crystal	space group	system	functional	remark	result
substitutional Zr_Hf defect at the (010) 180° domain wall of Pca2_1 HfO2	-	DW type: locally Pbca with tetragonal pattern inverted and no polar-layer offset, charge: 0, defect position in nonpolar parent cell: (0, 0, 0), DW area per defect: 53 Å²	r2SCAN on r2SCAN+rVV10 geometries	not checked against measurements	defect–domain-wall binding energy (positive = attractive) 0.001 eV; unsigned energy difference of the defect between the two domains 0.001 eV
adatom of carbon on the CoSi(100) surface terminated by a mixed cobalt–silicon layer	-	C at its most stable site, 1.3 atoms/nm²	rev-vdW-DF2	-	maximal displacement magnitude among host atoms 0.85 angstrom; strain energy in the host matrix 1.08 eV
gas-phase electron-impact dissociative ionization e + GeHF → GeH⁺ + F + 2e	-	-	PBE0-D3(BJ)//ωB97X-D3(BJ)	not checked against measurements	reaction threshold energy from thermochemistry at 0 K 12.99 eV
cubic Ge	Fd-3m	Te_Ge at the ESF on the (111) plane, net charge 0 e	r2SCAN meta-GGA	-	Bader charge of Te at the site nearest the fault plane -0.22 e; distance between tellurium and its closest atom, for Te on the site nearest the fault plane 2.675 angstrom; net atomic charge of Te from Bader analysis, far from the fault -0.20 e; Te nearest-neighbour distance far from the fault plane 2.746 angstrom; relaxation volume at a bulk-like site far from the fault plane 20.9 Å³
Ru at the symmetric Σ5 (310)[001] tilt GB in Mo (bcc)	-	solute in place of Mo, solute density per area 6.37 nm⁻²	r2SCAN meta-GGA	-	min. Ru-Mo interatomic distance, d_min 2.46 angstrom; shortest Ru-Ru contact 3.15 angstrom; net Bader charge of the Ru solute atom -0.74 e; increase in normal expansion over the pure, solute-free grain boundary -0.07 angstrom
diamond cubic Si	-	Fe_i, charge +1, spin 3/2, about C3v symmetry, nucleus: Si with 4 Si at 2.35 to 2.36 Å, 4.53 Å from the atom with the most spin, mean of 3 alike	r2SCAN on HSE06 geometries	the isotropic part lacks core polarization	isotropic part of the ²⁹Si hyperfine tensor -2.46 MHz; axial component b of the ²⁹Si hyperfine tensor (A∥ = a + 2b) -0.36 MHz
gas-phase ion-pair formation e⁻ + GeH3(OSiMe3) → GeH3⁻ + OSiMe3⁺ (rearranged) + e⁻	-	-	PBE0-D3(BJ)//ωB97X-D3(BJ)	not checked against measurements	reaction threshold energy from thermochemistry at 0 K 8.71 eV
bare C54 TiSi2(001) surface	-	reaction Ru(acac)2(CO)2 → Ru(acac)(CO)2* + acac* (with further changes of bonds; Ru(acac)2(CO)2 = bis(acetylacetonato)dicarbonylruthenium), 1.57 nm² supercell	rev-vdW-DF2//r2SCAN+rVV10	r2SCAN+rVV10 missed its lab check on barriers; a higher saddle may lie on the way; a lower, reacted state exists; crowded by its periodic images; includes a rearrangement of the surface; its electronic state is in doubt; other bonds change too; the adsorbed molecule has a nearly broken bond; the slab has a lower form	ΔE‡ (from the adsorbed state) 1.16 eV
monoclinic ordered Ga0.125Al0.875N	Cm	Ti_Ga, ordered phase of the alloy	DD-RSH-CAM	this method missed its lab check on levels	zero-phonon line energy E_ZPL for capture of a hole by the defect with charge 0 3.87 eV; relaxation energy for hole capture in charge state 0 0.91 eV; average phonon energy for hole capture in charge state 0 89 meV; lower limit of the Huang-Rhys parameter for hole capture at q = 0 10.2; crossing-point barrier for nonradiative multiphonon hole capture by the center in charge state 0 2.44 eV; luminescence band maximum for radiative capture of a hole by the defect with charge 0 2.97 eV
clean (100)-oriented TiN surface	-	reaction [C4H10O3Si]H* + MoO2Cl2 → [C4H10O3Si]MoOCl2(OH)* at a full inhibitor layer of butyltrihydroxysilane (bound by Si(nBu)(OH)3 → SiC4H11O3* + ½ H2; 5.6 per nm²), less one molecule per cell,, 1.78 nm² supercell	rev-vdW-DF2//r2SCAN+rVV10	not checked against measurements	ΔE, separated reactants → adsorbed products -1.14 eV
tBuNH2 adsorbed on amorphous Al2O3 with 7.2 OH per nm²	-	coverage 0.90 per nm², intact	r2SCAN+rVV10	one small patch, and a learned potential made the glass; the surface is metastable, as it has a lower form	Bader net charge on the adsorbed molecule or its fragments 0.03 e; adsorption-induced vacuum level shift -0.83 eV
wurtzite AlN with Lu on 33.3% of the cation sites	-	(0001) film at +3% biaxial strain, one quasi-random Al32Lu16N48 cell	HSE06 on r2SCAN+rVV10 geometries	this method missed its lab check	theoretical band gap (counting any defect levels) 3.87 eV